DFT results

Calculations on a Pb atom occupying a Bi lattice site in hexagonal Ag1 Bi1 Yb1 (space group P6_3mc, No. 186) (substituted fraction x = 1/12) with r2SCAN+rVV10 yield a substitutional energy of 0.13 eV.
Calculations on the (110) surface of CaLaYAg (space group P4mm) (7.7 Å film) with PBEsol yield an electronic density of states near the Fermi level (within about 0.2 eV) of 1.375 states/eV per atom.
Calculations on tetragonal In1 Nb5 (1 1 0) (space group P4/mmm, No. 123) (9.6 Å slab) with r2SCAN+rVV10 yield a workfunction of 4.68 eV.
Calculations on neutral Ga on the In site in orthorhombic Ga3 In1 N4 (space group Pmm2, No. 25) (32 atoms per supercell, pure elements as reference) with PBEsol yield a ΔE_f of -1.26 eV.
Calculations on rhombohedral Cl6 Li2 Rb1 Y1 (space group R-3, No. 148) with r2SCAN (remark: doubtful) yield a direction-averaged hole mass m_h (harmonic mean) of 1.613 m_e.
With r2SCAN, we obtain for tetragonal Ag2 Hf1 Ti1 (1 1 0) (space group P4mm, No. 99) (7.1 Å slab) a workfunction of 4.27 eV.
Calculations on TaRuCu3Pt (space group R3m) with MACE-MPA-0 (machine-learned potential) yield a Hill shear modulus of 51.01 GPa, a Young's modulus (Voigt–Reuss–Hill average) of 140.9 GPa, a highest phonon frequency at q = 0 for the cell used in the calculation of 326.8 1/cm, a Poisson's ratio (Hill) of 0.381, a polycrystalline P-wave velocity of 4.428 km/s and a shear sound speed (polycrystalline) of 1.941 km/s.
Calculations on V4FeS4 (space group I4/m) with PBEsol+DMFT yield a calculated E_gap of 0.00 eV.
With r2SCAN, we obtain for the (110) surface of TiPdNiSn (space group F-43m) (4.4 Å film) a workfunction of 4.43 eV.
Calculations on Ir substituting for Os in OsSbTe (space group P21/c) (1 in 16) with optB88-vdW (remark: doubtful: it includes the strain energy of another functional's geometry) yield a substitutional energy of -0.40 eV.
With B3PW91, we obtain for hexagonal F14 Sr4 Zn3 (space group P-62m, No. 189) a calculated E_gap of 7.50 eV.
With HSE06, we obtain for monoclinic Mo1 O6 Si2 (0 0 1) (space group C2/c, No. 15) (7.3 Å slab) an E_vac − E_VBM of 7.19 eV.
With r2SCAN, we obtain for a substitutional Zn dopant in alpha-Sn (space group Fd-3m, No. 227) (substituted fraction x = 1/32) (remark: doubtful) an electronic density of states near the Fermi level (within about 0.4 eV) of 0.254 states/eV per atom.
With OFR2, we obtain for a neutral vacancy on the Sr sublattice in tetragonal Cu1 Ga1 N1 Sr1 (space group P4/nmm, No. 129) (calculated in a cell of 32 atoms) an electronic density of states near the Fermi level (within about 0.4 eV) of 0.245 states/eV per atom.
Calculations on triclinic As1 Ge1 Sb1 Sr2 (0 1 0) (space group P-1, No. 2) (14.0 Å slab) with HSE06 (remark: doubtful: it includes the strain energy of another functional's geometry) yield a surface energy per unit area of 0.24 J m-2.
With LDA, we obtain for a Ni atom occupying a Ge lattice site in phenacite-type Ge3N4 (doped with 16.7% nickel) (remark: doubtful: the moment doesn't fit the electron count, so bands are partly filled on this k-mesh) a net spin magnetisation per cell of 1.25 μ_B and a maximum atom-resolved spin moment of 0.595 μ_B.
Calculations on monoclinic Ag1 Au1 O4 Pd2 (space group P2/m, No. 10) with r2SCAN yield an a of 6.329 angstrom, a b lattice parameter of 3.030 angstrom and a lattice parameter c of 6.331 angstrom.
With r2SCAN, we obtain for monoclinic Ga2 In3 P5 (1 0 0) (space group C2, No. 5) (4.5 Å slab) a surface energy per unit area of 1.17 J m-2.
With HSE06, we obtain for a neutral vacancy on the Ni sublattice (6-fold site) in rhombohedral Ni7 Ti6 (space group R-3m, No. 166) (calculated in a cell of 52 atoms) an electronic density of states near the Fermi level (within about 0.4 eV) of 0.740 states/eV per atom.
With HSE06, we obtain for Ir substituting for Co (site 2 of 3) in Sr2RuCo3Ge4 (space group C222) (1 in 9) a substitutional energy of -1.53 eV.
Calculations on orthorhombic Sc2 Te3 (0 1 0) (space group Immm, No. 71) (8.7 Å slab) with r2SCAN yield a conduction band minimum below the vacuum level of 4.34 eV.
Calculations on rhombohedral Ir2 Pd1 Y4 (10-11) (space group R-3m, No. 166) (4.1 Å slab) with PBEsol yield a workfunction of 2.44 eV.
Calculations on trigonal Fe5 Si1 (11-20) (space group P-3m1, No. 164) (3.9 Å slab) with r2SCAN yield a net magnetization of 2.23 μB/atom.
With HISS, we obtain for monoclinic P1 Sb1 Sn1 Zn1 (0 1 0) (space group Cc, No. 9) (8.4 Å slab) a calculated E_gap of 1.18 eV.